First-principles data

Cu substituting for Si (Cu$_{Si}$) in 3C-silicon carbide (3C polytype, charge -2, spin 1/2, about C1 symmetry, nucleus: C with 3 Si at 1.81 to 1.84 Å and 1 Cu at 2.01 Å, 2.01 Å from the atom with the most spin) was studied in DD-PBE0 on HSE06 geometries, where its carbon-13 contact hyperfine coupling equals 32.9 MHz, its anisotropic ¹³C HFC A$_{aniso}$ (A∥ = A$_{iso}$ + 2A_aniso) equals 15.1 MHz and its ∫(ρ↑ − ρ↓) dV over the atom's Voronoi cell equals 0.154 electrons.

A N–Al defect pair (N$_{C}$–Al$_{C}$) in cubic carbon (space group Fd$\bar{3}$m, cubic) (charge +1, spin 1/2, about Cs symmetry, nucleus: C with 4 C at 1.52 to 1.55 Å, 2.36 Å from the atom with the most spin, mean of 2 alike, the higher in isotropic coupling's size of 2 such) was studied in HSE (remark: probably depends on the cell's size), where its carbon-13 contact hyperfine coupling equals 7.86 MHz, its anisotropic ¹³C HFC A$_{aniso}$ (A∥ = A$_{iso}$ + 2A_aniso) equals 3.49 MHz, its ∫(ρ↑ − ρ↓) dV over the atom's Voronoi cell equals 0.023 electrons, its integrated s spin density inside the atomic PAW sphere equals 0.002 electrons and its spin-up minus spin-down p occupation in the atom's PAW sphere equals 0.018 electrons.